Simulation summary

Within rev-vdW-DF2, an ordered monolayer of the carboxylic acid C9H18O2 (R-COOH → RCOO* + ½ H2, R = octyl) on bare WC(0001), ending in W (3.9 molecules per nm², 2 per cell) (remark: this kind of calculation missed its lab check; a carboxylate has bent over, and binds through its carbon too) is found to have a monolayer thickness (from the uncoated surface's top atom to the molecules', not counting H) of 9.5 Å.

Within r2SCAN+rVV10, a surface Ni atom (bonded to 4 Si, and to I and Hf of the adsorbate; 0.3 Å above the adsorbate-free surface's top heavy atom) beside intact adsorbed HfI4 on clean NiSi(010) slab (Miller indices referred to the Pnma cell with b shortest) (surface coverage 0.89 nm⁻²) (remark: the thin slab distorts; the surface is metastable, as it has a lower form; partly dissociated, with a bond stretched by over 18%; at best metastable, as a reacted form is lower) is found to have a shortest bond length Ni-Si of 2.27 Å, a longest bond length Ni-Si of 2.36 Å, a bond length Ni-I (to the adsorbate) of 2.62 Å and a bond length Ni-Hf (to the adsorbate) of 2.80 Å.

Within LAK on r2SCAN geometries, an O atom (bonded to 2 In and 1 Ga; 2.51 Å from the defect) at interstitial H (charge +1; as a hydroxyl; nearest metals Ga at 2.4 Å, Ga at 2.7 Å, Ga at 2.7 Å, Ga at 3.4 Å and In at 3.5 Å) in amorphous multicomponent oxide with In, Ga and Zn cations in a mole ratio of 2:3:1 (remark: such values missed their lab check; a learned potential made the glass) is found to have a quadrupole coupling C_Q of ¹⁷O of 5.98 MHz.

An O atom (bonded to 1 In and 3 Zn; 3.37 Å from the defect) at an O vacancy holding two H (charge 0; as two H on metals; the missing O was bonded to 2 In and 2 Zn; nearest metals In at 2.1 Å, Zn at 2.2 Å, Zn at 2.4 Å, In at 2.8 Å and Zn at 3.0 Å) in amorphous In-Zn-O with In:Zn = 1:2 was studied in r²SCAN (remark: not checked against measurements; a learned potential made the glass; includes a lasting rearrangement of the glass; with the core hole its sign may differ), where its initial-state O 1s binding-energy shift (relative to its element's mean in the defect-free film) equals -0.08 eV and its initial-state O 1s binding-energy shift (relative to the same atom without the defect) equals 0.17 eV.